DFT results

- In, (001) film, about 11 Å thick, with Sn for the outermost In: DFT-PBEsol work function φ 4.1 eV
- SiAl2 (P-3m1), (10-10) surface, 22.2 Å film: PBE+D3 work function φ 4.3 eV
- FeB-type TiSi (Pnma), (100) surface, 13.1 Å film: DFT-PBE work function φ 2.9 eV
- MgIn2N2 (11-20) surface (R-3m, #166), 10.0-Å-thick slab: DFT-PBE (remark: doubtful) work function φ 4.1 eV
- Ru2Pt (001) surface (Immm, #71), 16.5-Å-thick slab: DFT-PBE work function φ 4.4 eV
- L10 NiFe (P4/mmm), (110) surface, 10.5 Å film: rVV10 work function φ 4.9 eV
- RhCo (P-6m2), (11-20) surface, 6.5 Å film: DFT-PBEsol work function φ 4.5 eV
- PdNiGeSi (010) surface (Pmc2_1, #26), 5.9-Å-thick slab: DFT-PBE work function φ 4.2 eV